Simulation summary

formula & space group & case & theory & result \\
\hline
Ba3MgSn2 & Ibam & 119Sn Mössbauer spectroscopy & r²SCAN & isomer shift against CaSnO3 or SnO2 (Sn) 1.92 mm/s; quadrupole splitting (Sn) -0.93 mm/s; field gradient Vzz (Sn) 10.3 ×10²¹ V/m²; field gradient's asymmetry (Sn) 0.75 \\
Hf3Sn & Pm-3m & 119Sn Mössbauer spectroscopy & r²SCAN & isomer shift against CaSnO3 or SnO2 (Sn) 1.37 mm/s; quadrupole splitting (Sn) 0.00 mm/s \\
NaSn2IBr4 & C2/m & 119Sn Mössbauer spectroscopy & r²SCAN+rVV10 & isomer shift against CaSnO3 or SnO2 (Sn) 4.10 mm/s; quadrupole splitting (Sn) -0.59 mm/s; field gradient Vzz (Sn) 7.01 ×10²¹ V/m²; field gradient's asymmetry (Sn) 0.36 \\
AgSnSb2Te4 & P2/m & 119Sn Mössbauer spectroscopy & r²SCAN+rVV10 & isomer shift against CaSnO3 or SnO2 (Sn) 3.10 mm/s; quadrupole splitting (Sn) -0.09 mm/s \\
Ba2Sr3Al5Sn & P-6m2 & 119Sn Mössbauer spectrum & r²SCAN & isomer shift against CaSnO3 or SnO2 (Sn) 1.89 mm/s; quadrupole splitting (Sn) -0.42 mm/s; field gradient Vzz (Sn) 5.11 ×10²¹ V/m²; field gradient's asymmetry (Sn) 0.00 \\
Sr3SnN & Pm-3m & 119Sn Mössbauer spectroscopy & r²SCAN+rVV10 & isomer shift against CaSnO3 or SnO2 (Sn) 1.94 mm/s; quadrupole splitting (Sn) 0.00 mm/s \\
CaIn2SnBi2 & Pmc2_1 & 119Sn Mössbauer spectroscopy & r²SCAN+rVV10 & isomer shift against CaSnO3 or SnO2 (Sn) 2.43 mm/s; quadrupole splitting (Sn) 0.89 mm/s; field gradient Vzz (Sn) -10.6 ×10²¹ V/m²; field gradient's asymmetry (Sn) 0.23 \\
ZrTi2SnC & P4/mmm & 119Sn Mössbauer spectroscopy & r²SCAN & isomer shift against CaSnO3 or SnO2 (Sn) 1.56 mm/s; quadrupole splitting (Sn) -0.59 mm/s; field gradient Vzz (Sn) 7.13 ×10²¹ V/m²; field gradient's asymmetry (Sn) 0.11 \\